Crystal	Space group	System	Theory	Remark	Result
CuAu-I ordered In0.5Ga0.5As	P-4m2, #115	As-vacancy-assisted migration of As-site Sb, an ordered alloy, path: the lowest for long-range travel, charge +1	GGA-PBEsol	not checked against measurements	migration barrier 2.20 eV
one-atom-thick Co film lattice-matched to Cu(100)	-	-	GGA-PBEsol	the added element's arrangement is assumed	work function 4.96 eV
rutile TiO2 with 1 Hf for Ti in 8 formula units	-	(110) film at 0% biaxial strain, space group C2/m	HSE06 on r²SCAN+rVV10 geometries	not checked against measurements; for one orientation of the dopants	computed band gap 3.54 eV
OH-terminated amorphous Al2O3 (7.2 OH nm⁻²)	-	MoO2Cl2 adsorbed on a full inhibitor layer of 1-octanethiol (bound by OctSH + OH* → C8H17S* + H2O; 4.5 per nm²), 1.11 nm² cell	r²SCAN+rVV10	not checked against measurements; one patch of a glass that a learned potential made; the slab has a lower form	molecular adsorption energy (negative if bound) -0.40 eV
the gas-phase dissociative electron attachment e⁻ + Si5H12 → Si(SiH3)3 + SiH3⁻	-	-	ωB97M-V//ωB97X-D3(BJ)	not checked against measurements	thermochemical threshold energy at 0 K 1.71 eV
surface reaction BHN(C(CH3)(NCH(CH3)2))(CH(CH3)2)(ads) → BN(C(CH3)(NCH(CH3)2))(CH(CH3)2)(ads) + H(ads) on Co(0001)	-	-	optB88-vdW//rev-vdW-DF2	the same calculation in rev-vdW-DF2 missed its lab check	activation barrier from the adsorbed reactant 0.47 eV
the aqueous cleavage of the Y-O bond of Y(OH)F(H2O)-OY(OH)2(H2O) (a cluster model of Y2O3) by acid hydrolysis with H3O⁺	-	3 further explicit waters, etchant at 1 mol/L, hydrolysis	ωB97M-V/C-PCM//B3LYP-D4	this method missed its lab check; includes the metal's uptake of water; the metal may hold too few waters; forms with a further bridge, which can be much lower, were left out	Gibbs energy of the reactant complex relative to the separated reactants (25 °C) -138.8 kJ/mol; Gibbs energy of the transition state relative to the separated reactants (Y-O breaks, 25 °C) -85.1 kJ/mol; Gibbs energy of the product complex relative to the separated reactants (25 °C) -92.7 kJ/mol
single H2S molecule on suspended graphene with a one-ring hexavacancy whose 6 edge carbons are substituted by nitrogen	-	-	r²SCAN+rVV10	r2SCAN+rVV10 missed its lab check on the few such cases measured; the molecule can also react with the sheet	energy relative to the free gas (at the transition state for passing through) 0.79 eV; adsorption energy (in its physisorption well on the way in, negative if bound) -0.480 eV; adsorption energy (in its physisorption well on the way out, negative if bound) -0.420 eV
elemental silicon	-	B-vacancy complex, in its lowest form at each charge	DD-r²SCAN	-	lowest principal value of the elastic dipole (positive if it expands the crystal) (charge +1, Fermi level at the valence band top) -14.7 eV; middle principal value of the elastic dipole (positive if it expands the crystal) (charge +1, Fermi level at the valence band top) -14.7 eV; highest principal value of the elastic dipole (positive if it expands the crystal) (charge +1, Fermi level at the valence band top) -1.2 eV
Be2Nb3	P4/mbm, #127	(110) top surface, current along [001], single crystal with fully diffuse surfaces	r²SCAN + a Boltzmann size-effect model	not checked against measurements; its bulk resistivity comes from a calculation that missed its lab check	square-wire resistivity at 295 K (5 nm wide) 38.8 μΩ cm; square-wire resistivity at 295 K (10 nm wide) 33.8 μΩ cm; square-wire resistivity at 295 K (20 nm wide) 31.4 μΩ cm
gas-phase dissociation Hf(SMe)4 → Hf(SMe)3 + SMe	-	-	PBE0-D3(BJ)//ωB97X-D3(BJ)	not checked against measurements	bond dissociation energy at 0 K 3.95 eV
Pca2₁ HfO2 with 6.25% Si on the cation sites	-	(111) film at 0% biaxial strain, one quasi-random Hf30Si2O64 cell, uniform polarization reversal with the polar and spacer layers swapping roles	r²SCAN+rVV10	not checked against measurements	energy of the reversed state relative to the start, with the dopants left in place 0.0 meV per formula unit; spontaneous polarization (half the charge switched along c) 40.9 μC/cm²; spontaneous polarization (normal to the film) 23.9 μC/cm²